First-principles data

When GeSi2O6 [C222, No. 21] (biaxially strained by +2% in the (100) plane) is calculated with PBEsol (remark: doubtful), the shortest Ge–X distance (X in the first shell) is 1.756 Å and the longest Ge–neighbour distance in the first coordination sphere is 1.756 Å.